First-principles data

With r2SCAN + SOC + Boltzmann transport, we obtain for Ti2PbC in P63/mmc (remark: the same calculation in r2SCAN missed its lab check) an a-axis phonon-limited resistivity at 373 K of 21.2 μΩ·cm, a phonon-limited electrical resistivity along c at 373 K of 132 μΩ·cm and a direction-averaged phonon-limited resistivity at 373 K of 29.4 μΩ·cm. Calculations on Pd2B in Pnnm with PBEsol + Boltzmann transport (remark: the same calculation in r2SCAN missed its lab check) yield an a-axis phonon-limited resistivity at 373 K of 12.9 μΩ·cm, a b-axis phonon-limited resistivity at 373 K of 9.55 μΩ·cm, a phonon-limited electrical resistivity along c at 373 K of 29.3 μΩ·cm and a direction-averaged phonon-limited resistivity at 373 K of 13.9 μΩ·cm. With PBEsol + Boltzmann transport, we obtain for CrB-type molybdenum monoboride (remark: the same calculation in r2SCAN missed its lab check) an a-axis phonon-limited resistivity at 373 K of 20.3 μΩ·cm, a b-axis phonon-limited resistivity at 373 K of 16.0 μΩ·cm, a phonon-limited electrical resistivity along c at 373 K of 14.0 μΩ·cm and a direction-averaged phonon-limited resistivity at 373 K of 16.4 μΩ·cm. Calculations on SrCu2Si2 in I4/mmm with RPBE + Boltzmann transport (remark: the same calculation in r2SCAN missed its lab check) yield an a-axis phonon-limited resistivity at 373 K of 16.3 μΩ·cm, a phonon-limited electrical resistivity along c at 373 K of 10.2 μΩ·cm and a direction-averaged phonon-limited resistivity at 373 K of 13.6 μΩ·cm.